DFT results

B incorporated on the C sublattice (B$_{\mathrm{C}}$) (next to 4 Nb and 2 Ta) in ordered Ta$_{0.5}$Nb$_{0.5}$C (P4/mmm, tetragonal) (substituted fraction x = 1/16) was studied in TPSS, where its density of states within about 0.4 eV of the Fermi energy equals 0.339 states/eV per atom.
Within rev-vdW-DF2, CoCu$_{2}$ (Fm$\bar{3}$m, cubic) is found to have a density of states within about 0.4 eV of the Fermi energy of 1.352 states/eV per atom, a spin polarisation in the vicinity of the Fermi level of -70.54 % and a maximum site-projected spin moment of 1.546 Bohr magnetons.
Within GGA-PBE, Ti$_{2}$InN$_{3}$ (P$\bar{3}$m1, trigonal) is found to have a density of states within about 0.4 eV of the Fermi energy of 0.284 states/eV per atom.
Within optB88-vdW, Au incorporated on the Ni sublattice (Au$_{\mathrm{Ni}}$) (site 1 of 2) in CoNi$_{3}$Si$_{8}$ (Cmmm, orthorhombic) (substituted fraction x = 1/6) is found to have a density of states within about 0.4 eV of the Fermi energy of 0.284 states/eV per atom.